crystal; space group; case; functional; remark; heat of formation [eV per atom]; observed
sodium cadmium indium sulfide NaCdInS3; Cm, No. 8; -; r²SCAN; -; -1.0; -
barium strontium gold silicide BaSrAu2Si2; P-6m2, No. 187; SL with (m, n) = (4, 4); MS-PBEl; doubtful: it includes the strain energy of another functional's geometry; -0.6; -
Ti-Zn-Rh compound Ti4ZnRh; P4/mmm, No. 123; SL with (m, n) = (1, 1); HSE; doubtful: it includes the strain energy of another functional's geometry; -0.5; -
phi-AgIn2; I4/mcm; -; HSE; doubtful: it includes the strain energy of another functional's geometry; 0.0; -
BaSrMg2Si2; P4mm; -; r²SCAN+rVV10; doubtful: it includes the strain energy of another functional's geometry; -0.5; -
hexagonal titanium diboride; -; -; RPA@r²SCAN; -; -1.1; formation enthalpy = -70 kcal/mol (hexagonal)
Na2NiCuAs2; P-6m2; -; SevenNet-l3i5 (machine-learned potential); -; -0.2; -
Ti-Cu-Zn compound Ti2CuZn3; R-3m, No. 166; -; GGA-PBEsol; -; -0.2; -
Nb5V5Cr2; Pmma; 2 + 2 superlattice; r²SCAN; -; 0.1; -
barium copper arsenide Ba2CuAs; Fm-3m, No. 225; -; AM05; doubtful: it includes the strain energy of another functional's geometry; -0.5; -
Nb-Co-In-Ga compound Nb4Co4InGa; P4/m, No. 83; SL with (m, n) = (1, 1); MACE-MPA-0 (machine-learned potential); -; -0.2; -
Nb-Mo-W-Al compound NbMoWAl; P4/mmm, No. 123; SL with (m, n) = (1, 1); r²SCAN+SOC; -; 0.0; -
vanadium chromium nitride VCrN; P31m, No. 157; SL with (m, n) = (1, 1); HSE; -; -0.3; -
Sn2Ti4CP; P-3m1, No. 164; SL with (m, n) = (1, 1); DFT-LDA; doubtful: it includes the strain energy of another functional's geometry; -0.8; -
hafnium germanide HfGe; Pnma, No. 62; -; GGA-PBEsol; -; -0.7; -
YSiGe; P6/mmm; 4 + 4 superlattice; r²SCAN; -; -0.5; -
lanthanum copper zinc germanide LaCuZn2Ge; Imm2, No. 44; -; AM05; doubtful: it includes the strain energy of another functional's geometry; -0.4; -
LaAg2Pb2; I4/mmm; -; PET-OMat-S (machine-learned potential); -; -0.2; -
InYCO; P6_3mc, No. 186; -; SCAN; doubtful: it includes the strain energy of another functional's geometry; -1.4; -
V-Ir-Rh compound V2IrRh; Cmmm, No. 65; SL with (m, n) = (2, 2); PET-OMat-S (machine-learned potential); -; -0.4; -
Cu2AlGaO4; P2/m; 1 + 1 superlattice; SevenNet-l3i5 (machine-learned potential); -; -1.7; -
hafnium bismuth antimonide HfBiSb; Pma2, No. 28; SL with (m, n) = (2, 2); r²SCAN; -; -0.2; -
Cs2CAs2; C2/m, No. 12; -; r²SCAN; -; -0.2; -
Cu2TlInSe4; P2221; 2 + 2 superlattice; MS-B86bl; doubtful: it includes the strain energy of another functional's geometry; -0.3; -